Simulation summary

DFT-r2SCAN run on LaIr2Ge2 (space group P4/nmm), (111) surface finished: work function = 4.09 eV
DFT-r2SCAN run on Ag2PdCl4 (space group P4/ncc) finished: magnetic moment = 0.00 μB per atom
r2SCAN+rVV10 run on Rb4Hf3Te8 (space group R-3m) finished: volume = 35.0 Å³ per atom
DFT-r2SCAN run on TlLaSe2 (space group R-3m), neutral Se vacancy finished: change of the net moment by a vacancy = 0.00 μB
DFT-r2SCAN run on CuAl3O6 (space group P-1) finished: volume = 8.8 Å³ per atom
DFT-r2SCAN run on BaZrO3 (space group Imma) finished: binding energy of a hydrogen-like donor = 4.72 meV, orbital radius of a hydrogen-like donor = 28.4 Å, static permittivity that screens a point charge = 53.3
DFT-r2SCAN run on (211)-oriented Ti3GeO8 surface (space group P4122) finished: surface energy = 1.05 J/m²
DFT-r2SCAN run on Ti2TaB6 (space group P6/mmm) finished: density = 7.23 g/cm³, energy above competing phases = -11 meV/atom, cohesive energy = 7.06 eV/atom, states at Fermi level = 0.22 per eV per atom
r2SCAN+U ΔSCF, scaled to measurement run on β-Y2Si2O7 finished: estimated energy of Ce³⁺'s lowest 4f-5d absorption = 3.52 eV
r2SCAN+rVV10 run on LaBi2O4I (space group P4/mmm) finished: formation energy = -2.11 eV per atom
DFT-r2SCAN run on (100)-oriented ZrTaVCo3Sn2Bi surface (space group Cm), NM calculation (remark: may be polar) finished: surface energy = 1.76 J/m²
DFT-r2SCAN run on (0001)-oriented Cs2Pd3RhTe6 surface (space group R-3m), slab: large finished: adsorption energy of OH by r2SCAN = 0.54 eV, adsorption energy of OOH by r2SCAN = 3.88 eV, adsorption energy of OH less that of OOH by r2SCAN = -3.33 eV
r2SCAN+rVV10 run on Na2Si4O9 (space group P21/c) finished: formation energy = -2.82 eV per atom
DFT-r2SCAN run on Ir2FeAl (space group Fm-3m), neutral V_Fe finished: change of the net moment by a vacancy = -3.46 μB
r2SCAN+rVV10 run on SbBr3 (space group R-3) finished: density = 4.26 g/cm³, energy above competing phases = 19 meV/atom, cohesive energy = 2.46 eV/atom; vs experiment: SbBr3 (phase not stated): density 4.35 g/cm³ (298 K), cohesive energy 2.25 eV per atom (heats of formation)
DFT-r2SCAN run on SrSF (space group Cmce) finished: magnetic moment = 0.00 μB per atom